Calculated properties

We ran PBE0-D3(BJ) on gaseous [HfPh4]2 and found that its dipole moment is 2.94 D, its HOMO energy is -6.69 eV, its calculated HOMO-LUMO gap is 4.54 eV, its zero-point energy is 1895.9 kJ/mol, its standard entropy at 298 K is 1112 J/(mol K) and its harmonic wavenumber of the strongest infrared band is 721 cm-1.

When Ni(cyclo[CCHCHCHCH])(CH2CHCH2) adsorbed on Al/Ni-terminated NiAl(110) precovered with 3.2 I per nm² (0.94 nm² cell) is calculated with rev-vdW-DF2 (remark: the layer rearranges into a higher form than its reference, and a lower one may exist), the net Bader charge on the adsorbate is -1.25 e, the work function change on adsorption is -0.27 eV and the highest harmonic wavenumber of the adsorbate is 3117 cm-1.

We ran PBE0-D3(BJ) on the gas-phase reaction Ru(Me-amd)2(CO)2 → Ru(Me-amd)(CO)2 + Me-amd (Me-amd: N,N'-dimethylacetamidinate) (remark: not checked against measurements) and found that its reaction enthalpy at 298 K is 287.0 kJ/mol and its reaction entropy at 298 K and 1 bar is 220 J/(mol K).

When a stack of monoclinic HfO2(001) between TaC(001) electrodes is calculated with r²SCAN (remark: one small model of the interface), the number of Bader electrons gained by the electrode per interface area is -1.00 per nm².

When a Cl atom (bonded to Nb; one of 5 alike) of intact adsorbed NbCl5 on a-Al2O3 with OH coverage of 7.2 nm⁻² (at a coverage of 0.90/nm²) is calculated with PBEsol ΔSCF on r2SCAN+rVV10 geometries (remark: its lab check passed, but had no case like this; one small patch, and a learned potential made the glass; the surface is metastable, as it has a lower form), the core-level Cl 2p3/2 binding energy (from the vacuum level of the adsorbate-free surface, calibrated to one measured line) is 204.01 eV.

We ran harmonic transition-state theory on RPBE//rev-vdW-DF2 on the reaction Cu(acac)* → Cu* + acac* on Cu(111) (acac: acetylacetonate) and found that its log10 of the forward rate constant in s⁻¹ (200 °C) is 1.3, its log10 of the forward rate constant in s⁻¹ (300 °C) is 3.3, its log10 of the forward rate constant in s⁻¹ (400 °C) is 4.7 and its log10 of the backward rate constant in s⁻¹ (300 °C, per site at unit coverages) is 11.4.

We ran RPBE//r2SCAN+rVV10 on the reaction H* + H* → H2(g) (recombinative desorption; both atoms leave one Ge atom) with both atoms from the first of two neighbouring top atoms that aren't dimerised (GeH-H and GeH-H) on H-covered Si(001)-2×1 (2.36 nm² cell) (remark: not checked against measurements; includes a rearrangement after desorption) and found that its desorption energy of the gaseous product is -0.45 eV.

We ran r²SCAN on the V_O defect in cubic yttrium(III) oxide [Ia-3, #206] (lowest-energy configuration for each charge state) (remark: not checked against measurements) and found that its transition level above valence band (+1/0) is 3.48 eV, its pressure coefficient of the transition level's height above the valence band (+1/0) is 3 meV/GPa and its pressure coefficient of the transition level's depth below the conduction band (+1/0) is 24 meV/GPa.